When HfIn<sub>2</sub>MnS<sub>6</sub>Ti [C2, No. 5] is calculated with AM05, the maximum site-projected spin moment is 4.120 μ_B.
We ran PBEsol on Ca<sub>2</sub>CuF<sub>8</sub>(100) [C2/m, No. 12] (film 4.4 angstroms in thickness) and found that its maximum site-projected spin moment is 0.505 μ_B.
We ran PBEsol on RbErO2 [R-3m] and found that its maximum site-projected spin moment is 2.858 μ_B.
We ran HSE06 on the (010) surface of FeBi2HfO6 [P21/c] (12.0 Å film) and found that its maximum site-projected spin moment is 3.510 μ_B.
When a neutral Sr vacancy in SrHfO3 [R-3c] (30-atom cell) is calculated with PBEsol (remark: doubtful: the cell's symmetry or starting geometry may have kept it from a lower structure), the maximum site-projected spin moment is 0.275 μ_B.
We ran r2SCAN on CoIr<sub>2</sub>Zn(100) [I-4m2, No. 119] (film 9.2 angstroms in thickness) and found that its maximum site-projected spin moment is 1.900 μ_B.
We ran HSE06+D3(BJ) on Se<sub>8</sub>VW<sub>3</sub> [P-6m2, No. 187] and found that its maximum site-projected spin moment is 1.259 μ_B.
When Br<sub>5</sub>Cs<sub>2</sub>Ni(100) [I4mm, No. 107] (film 11.3 angstroms in thickness) is calculated with r2SCAN+rVV10, the maximum site-projected spin moment is 0.950 μ_B.
When S substituting for Cl (site 2 of 2) in RbCl [R3m] (12.5% S) is calculated with PBEsol (remark: doubtful: differences from other cells or methods may come from unequal k-meshes, smearings or other settings), the maximum site-projected spin moment is 0.818 μ_B.
When a sheet of CuB2C8N8 is calculated with r2SCAN, the maximum site-projected spin moment is 0.755 μ_B.
We ran r2SCAN on DyNbO<sub>4</sub>(010) [C2/c, No. 15] (film 5.5 angstroms in thickness) and found that its maximum site-projected spin moment is 4.870 μ_B.
When the (1 0 0) face of orthorhombic KH2MnPO5 [#31] (11.3 Å film) is calculated with PBEsol (remark: not the ground state), the maximum site-projected spin moment is 3.988 μ_B.
When the (110) surface of K3ReH6 [Fm-3m] (9.0 Å film) is calculated with optB88-vdW, the maximum site-projected spin moment is 1.272 μ_B.
When F<sub>6</sub>Mn<sub>2</sub>Sr [C2/m, No. 12] is calculated with r2SCAN+rVV10 (remark: not the ground state), the maximum site-projected spin moment is 4.382 μ_B.
We ran PBEsol on OS<sub>2</sub>Sm<sub>2</sub> [P2<sub>1</sub>/c, No. 14] and found that its maximum site-projected spin moment is 5.037 μ_B.
When the (110) surface of NbCo2Ga [Fm-3m] (6.2 Å film) is calculated with r2SCAN (remark: doubtful), the maximum site-projected spin moment is 1.167 μ_B.
When BaMnO<sub>3</sub> [R3m, No. 160] is calculated with PBEsol, the maximum site-projected spin moment is 2.349 μ_B. Measurements on BaMnO3 (hexagonal, P63/mmc) find an ordered moment of 3 μB (for Mn, 1.8 K).
We ran r2SCAN on BaO<sub>6</sub>RhTa [P312, No. 149] and found that its maximum site-projected spin moment is 1.002 μ_B.
We ran PBEsol on Eu<sub>2</sub>I<sub>2</sub>O [Ibam, No. 72] and found that its maximum site-projected spin moment is 6.674 μ_B.
We ran TASK on RbCrSnSe4 [Pm] and found that its maximum site-projected spin moment is 3.459 μ_B.
We ran PBEsol on Ba12Ni4SiO15 [C2] and found that its maximum site-projected spin moment is 1.253 μ_B.
When F<sub>6</sub>MnNi(11-20) [R-3, No. 148] (film 4.9 angstroms in thickness) is calculated with HSE06, the maximum site-projected spin moment is 3.309 μ_B.
When a neutral vacancy on the Ca sublattice in Ca<sub>4</sub>SSb<sub>2</sub> [I-42d, No. 122] (calculated in a cell of 28 atoms) is calculated with DD-RSH-CAM, the maximum site-projected spin moment is 0.094 μ_B.
When CuHgO<sub>2</sub>(010) [C2/m, No. 12] (film 7.5 angstroms in thickness) is calculated with HSE12, the maximum site-projected spin moment is 0.718 μ_B.